Computed values

According to r2SCAN with HSE06 band edges, a substitutional Mg impurity at the Ga site (Mg_Ga) in lanthanum gallium oxide (La3GaO6) in Cmc21, no. 36 has a number of unpaired electrons (q = 0) of 1 and a number of unpaired electrons (q = -1) of 0.00. At the r2SCAN level, a (101)-oriented surface of scandium molybdenum oxide (Sc2MoO6) in P42/mnm, no. 136 (terminated by ScO over O) shows a surface formation energy of 1.07 J/m2. According to r2SCAN with HSE06 band edges, a substitutional Ni impurity at the Bi site (Ni_Bi) in AgBiSCl2 in Cmcm, no. 63 has a zero-phonon line for hole capture in charge state -2 of 1.33 eV, a Franck–Condon shift for hole capture at charge -2 of 0.54 eV, an avg. phonon energy (h⁺ capture at q = -2) of 10 meV, a Huang–Rhys factor S (lower bound, hole capture, q = -2) of 53.9, a classical barrier ΔEb for non-radiative hole capture in the -2 charge state of 0.28 eV and a luminescence band maximum for radiative capture of a hole by the defect with charge -2 of 0.78 eV. At the r2SCAN+rVV10 level, BiTiAsO5 in P-1, no. 2 shows a minimum arsenic–oxygen bond distance d_min of 1.77 Å, a minimum titanium–oxygen bond distance d_min of 1.77 Å and a minimum bismuth–oxygen bond distance d_min of 2.18 Å. At the r2SCAN level, a self-trapped hole (STH) in CaSe2O5 in Pbca, no. 61 shows an energy gain of the trapped state over the delocalized state of 0.55 eV, a level position above the VBM of 1.63 eV, a strain energy of the distorted lattice of 1.08 eV and a migration barrier of 0.17 eV. According to r2SCAN, a random mixed crystal of CuAl0.733Rh0.267O2 in R-3m, no. 166 has a mean atomic volume of 10.3 Å³ per atom. At the r2SCAN level, a (010)-oriented surface of aluminum selenide (Al2Se3) in Cc, no. 9 (terminated by Al over AlSe3) shows a Δz of surface Al (positive away from the slab center) of -0.38 Å. At the r2SCAN+U level, Co3(BO3)2 kotoite shows a formation energy from the elements of -1.93 eV/atom.